Calculated properties

Within SevenNet-l3i5 (machine-learned potential), YSc3O8 in Cm (-0.8% equibiaxial strain in (010)) is found to have a strain-induced change in total energy of 1.040 meV/atom and a mean in-plane normal stress in the tension-positive convention of -1.808 GPa. Within r2SCAN0, Cd2Hg2ZnSe5 in R3m ((10-10) in-plane biaxial strain of +2.4%, no out-of-plane cell relaxation) is found to have a strain-induced change in total energy of 12.21 meV/atom and a mean in-plane normal stress in the tension-positive convention of 2.838 GPa. Pb2SnSTe2 in P3m1 (-0.8% equibiaxial strain in (0001)) was studied in LDA, where its strain-induced change in total energy equals 0.949 meV/atom and its mean in-plane normal stress in the tension-positive convention equals -0.610 GPa. Within LDA, InAlPAs in Pmm2 (+1.5% uniaxial strain along [001]) is found to have a strain-induced change in total energy of 1.016 meV/atom and an axial stress under uniaxial loading (tensile positive) of 0.961 GPa. Within EAM (force field), full-Heusler TaFe2Al in Fm-3m (+2.4% biaxial strain in the (110) plane) is found to have a strain-induced change in total energy of 8.980 meV/atom and a mean in-plane normal stress in the tension-positive convention of 4.054 GPa. Within HSE06, Cd2SnPbGe2P2As2 in P1 (+0.8% equibiaxial strain in (100)) is found to have a strain-induced change in total energy of 0.969 meV/atom and a mean in-plane normal stress in the tension-positive convention of 0.768 GPa. Within BEEF-vdW, CuHg2InSe4 in I-4 (+1% biaxial strain in the (001) plane) is found to have a strain-induced change in total energy of 0.652 meV/atom and a mean in-plane normal stress in the tension-positive convention of 0.387 GPa. Within PET-OMat-S+D3(BJ) (machine-learned potential), In2Sb2S3Se3 in R3m (+2% equibiaxial strain in (0001)) is found to have a strain-induced change in total energy of 6.008 meV/atom and a mean in-plane normal stress in the tension-positive convention of 1.963 GPa. Within rVV10, In2TeSe in Cm (+3% [010] uniaxial strain, lateral dimensions fixed) (remark: doubtful: it relaxed to a cell whose proportions differ from the given one's by over 8%) is found to have a strain-induced change in total energy of 4.964 meV/atom and an axial stress under uniaxial loading (tensile positive) of 1.656 GPa. Al2PAs in Pmc21 (uniaxially strained by +1.5% along [100]) was studied in GFN1-xTB (tight binding), where its strain-induced change in total energy equals 1.325 meV/atom and its axial stress under uniaxial loading (tensile positive) equals 1.305 GPa. ScNbCo4 in F-43m (+1% equibiaxial strain in (110)) was studied in PET-OMat-S (machine-learned potential), where its strain-induced change in total energy equals 2.340 meV/atom and its mean in-plane normal stress in the tension-positive convention equals 2.798 GPa. Fe3Ga in Immm (+2% [010] uniaxial strain, lateral dimensions fixed) was studied in PET-OMat-S (machine-learned potential), where its strain-induced change in total energy equals 3.108 meV/atom and its axial stress under uniaxial loading (tensile positive) equals 4.054 GPa. orthorhombic Cu2GeSe3 (+0.5% equibiaxial strain in (001)) was studied in HSE06, where its strain-induced change in total energy equals 0.262 meV/atom and its mean in-plane normal stress in the tension-positive convention equals 0.385 GPa. BaSrSn2N4 in I-4 (uniaxially strained by +1% along [110]) was studied in PBEsol, where its strain-induced change in total energy equals 0.163 meV/atom and its axial stress under uniaxial loading (tensile positive) equals 0.310 GPa. Within rVV10, Sn3O4 in P21/c (+2% [001] uniaxial strain, lateral dimensions fixed) is found to have a strain-induced change in total energy of 2.409 meV/atom and an axial stress under uniaxial loading (tensile positive) of 2.205 GPa. Within rSCAN, MgBe2ZnS4 in P-42m (+2% biaxial strain in the (001) plane) is found to have a strain-induced change in total energy of 4.621 meV/atom and a mean in-plane normal stress in the tension-positive convention of 2.122 GPa.